Computed values

Pt₄Zr₄CN (space group C2/m)
functional: PBEsol
mean distance between the platinum site and the 3 closest atoms: 2.253 Å